First-principles data

NbSeO4 (Pmm2) by r²SCAN+rVV10 → density 3.89 g/cm³, energy above competing phases 163 meV/atom, cohesive energy 5.32 eV/atom
Bi2PdHfSe6 (P2_1) by r²SCAN+rVV10 → density 7.58 g/cm³, energy above competing phases 77 meV/atom, cohesive energy 3.92 eV/atom
Cu2Se3 (P2_1/m) by HSE06+D3 → density 5.63 g/cm³
TbHfTaN4 (Pnma) by r2SCAN meta-GGA → density 10.46 g/cm³